| compound | symmetry | method | ⟨V_Bader⟩(K) [Å^3] | ⟨V_Bader⟩(Hg) [Å^3] | ⟨V_Bader⟩(F) [Å^3] |
|---|---|---|---|---|---|
| monoclinic KHg2F6 (potassium mercury fluoride) | C2/m, No. 12 | r2SCAN+rVV10 | 19.6 | 18.1 | 16.3 |